DFT results

At the LAK on r2SCAN geometries level, an O atom (bonded to 1 In, 1 Ga and 2 Zn at 1.83 to 2.63 Å) in amorphous InGaZnO4 cooled from the melt at 3 K/ps (sample 8, generated by quenching, no defect introduced) (remark: such values missed their lab check; a learned potential made the glass) shows a C_Q(¹⁷O) of -4.08 MHz.